{"formula": "Au2 In4 Pr1", "sg": "Pnma", "xc": "DFT (r2SCAN)", "plasma energy [eV]": 3.16, "r.m.s. Fermi speed [×10⁵ m/s]": 5.62, "ρ·λ [×10⁻¹⁶ Ω m²]": 29.4, "lowest plasma frequency ω_p [eV]": 2.39, "highest plasma frequency ω_p in any direction [eV]": 4.18, "product of resistivity and electron mean free path along the most favourable axis [×10⁻¹⁶ Ω m²]": 17.0}
{"formula": "Ag2 O4 Sr1", "sg": "I4₁/a", "xc": "DFT (r2SCAN)", "E_g (r2SCAN, no SOC) [eV]": 1.32}
{"formula": "Ba1 Li2 Mg2 Si2", "sg": "R-3m", "xc": "DFT (r2SCAN)", "R(450 nm) [%]": 40, "R(550 nm) [%]": 42, "R(633 nm) [%]": 44, "R(650 nm) [%]": 43}
{"formula": "Ag9 Ba1 Sr2", "sg": "R-3m", "xc": "DFT (r2SCAN)", "Ag–Ag nearest-neighbor distance [Å]": 2.86, "shortest Sr–Ag bond length [Å]": 3.38, "shortest Ba–Ag bond length [Å]": 3.39}